Formula	Space group	Case	Theory	Largest O–ligand distance in the first coordination shell [angstrom]	Mean transverse normal strain [%]
zirconium germanate	Cmmm	uniaxial strain ∥ [100]: -1.5%	DFT (r2SCAN)	2.115	0.352